First-principles data

Compound  Space group  Functional  Remark  Highest-frequency Γ mode without LO–TO splitting [cm⁻¹]
BaSrHfTiO6  F-43m  GGA-PBE  without LO-TO splitting  785